With r2SCAN+rVV10, we obtain for hexagonal MoTe (molybdenum telluride) (space group P63/m) a density of 6.83 g/cm³, an energy above competing phases of 14 meV/atom and a cohesive energy of 4.49 eV/atom.